Computed values

crystal & symmetry & case & functional & remark & result \\
\hline
monoclinic hafnium oxide & - & (V_O + V_Hf) complex, O site, CN = 3 (Hf), d_avg = 2.08 Å, M = 0 μB (q = -2), 1 μB (q = -3), metastable at q = -3 & HISS & the host also self-traps holes; such values missed their lab check & photoluminescence linewidth at 0 K for recombination of a valence-band hole with the defect in charge state -3 0.56 eV \\
diamond cubic Si & Fd-3m & Sb on Si's site next to Te on Si's site, net spin 0 μB at charge +1 and 1 μB at charge 0 & DD-r²SCAN & it has rearranged away from the named sites; depends on the cell's size; such values missed their lab check & full width at half maximum of the emission band at 0 K for electron capture at charge +1 0.06 eV; photoluminescence linewidth at 0 K for recombination of a valence-band hole with the defect in charge state 0 0.07 eV \\
monoclinic ZrO2 & P21/c & Mn on Zr's site, net spin 1 μB at charge +2 and 2 μB at charge +1 & HISS & the spin is unsure; may be a broken-symmetry spin state; such values missed their lab check & full width at half maximum of the emission band at 0 K for electron capture at charge +2 0.58 eV \\
alpha-alumina & R-3c & (V_O + F_O) complex, μ_tot(q = +1) = 0 μB, μ_tot(q = 0) = 1 μB, q = +1 in a metastable atomic configuration & DFT-HSE06 & such values missed their lab check & photoluminescence linewidth at 0 K for recombination of a valence-band hole with the defect in charge state 0 0.70 eV \\
C & Fd-3m & Sn on C's site next to a vacancy of C, net spin 1 μB at charge -1 and 0 μB at charge -2 & DFT-HSE06 & such values missed their lab check & full width at half maximum of the emission band at 0 K for electron capture at charge -1 0.15 eV; photoluminescence linewidth at 0 K for recombination of a valence-band hole with the defect in charge state -2 0.15 eV \\
aluminum nitride & - & W_Al defect, N↑ − N↓ equivalent to 0 μB at q = +3 and 1 μB at q = +2 & DD-r²SCAN & such values missed their lab check & full width at half maximum of the emission band at 0 K for electron capture at charge +3 0.54 eV; photoluminescence linewidth at 0 K for recombination of a valence-band hole with the defect in charge state +2 0.56 eV \\